Compound, Symmetry, System, Method, Average outward breathing displacement of the defect's nearest neighbours [Å], max. displacement of host atoms [Å]
CaIrCoSi2, "I-4m2, No. 119", "V_Si^{×} center, 25-atom cell", r²SCAN, 0.018, 0.155
Ti6FeGe2, "P-62m, No. 189", "Fe_Ge^{×} center, 27-atom cell", PBEsol, -0.068, 0.124
YSc4InN6, "P3m1, No. 156", "V_N^{×} center (site 6 of 6), 36-atom cell", r²SCAN, 0.062, 0.138
TaTi2Si3, P2/m, "neutral Si vacancy (next to 4 Si, 4 Ta and 4 Ti), 36-atom cell", r²SCAN, -0.055, 0.463